Simulation summary

When the reaction MoOCl4* → MoCl4* + O* on Mo(110) precovered with 14.3 Zn per nm² (1.12 nm² cell) is calculated with r²SCAN+rVV10//rev-vdW-DF2 (remark: the same calculation in rev-vdW-DF2 missed its lab check on clean surfaces' barriers; only an estimate, as no saddle converged; it binds differently on the clean surface), the difference in gas-referenced transition-state energy between the covered and clean surfaces (covered − clean) is 4.68 eV.

We ran optB88-vdW//rev-vdW-DF2 on H transfer from adsorbed CH3CH2OH to the surface, leaving adsorbed CH3CH2O, on Rh(111) already bearing 1.9 MeCp ligands per square nanometer (lateral cell area: 1.57 nm²) (remark: the same calculation in rev-vdW-DF2 missed its lab check on clean surfaces' barriers; it binds differently on the clean surface; the clean surface's cell may differ in width) and found that its difference in gas-referenced transition-state energy between the covered and clean surfaces (covered − clean) is -0.13 eV.

When the reaction Ir(C2H4)2(Cp)* → Ir(C2H4)(Cp)* + C2H4* on Ir(211) precovered with 5.5 H per nm² (lateral cell area: 1.82 nm²) is calculated with r²SCAN+rVV10//rev-vdW-DF2 (remark: the same calculation in rev-vdW-DF2 missed its lab check on clean surfaces' barriers; the clean surface was searched harder than the layer; the clean surface's value is doubtful), the difference in gas-referenced transition-state energy between the covered and clean surfaces (covered − clean) is 1.96 eV.

We ran optB88-vdW//rev-vdW-DF2 on the conversion of adsorbed H2O to adsorbed OH plus adsorbed hydrogen on Ru(10-15) covered beforehand by 0.6 p-cymene per nm² (1.69 nm² cell, cymene: p-cymene) (remark: the same calculation in rev-vdW-DF2 missed its lab check on clean surfaces' barriers; the search may have missed a lower arrangement of the layer; the clean surface's cell may differ in width) and found that its difference in gas-referenced transition-state energy between the covered and clean surfaces (covered − clean) is 0.10 eV.

We ran optB88-vdW//rev-vdW-DF2 on the reaction Si2H6* → 2 SiH3* on Co/Si-terminated CoSi(100) precovered with 1.3 iPr-amd per nm² (1.56 nm² cell, iPr-amd: N,N'-diisopropylacetamidinate) (remark: the same calculation in rev-vdW-DF2 missed its lab check on clean surfaces' barriers; the barrier may be too high, as the path starts above the reactants' lowest state; the clean surface's cell may differ in width) and found that its difference in gas-referenced transition-state energy between the covered and clean surfaces (covered − clean) is 0.63 eV.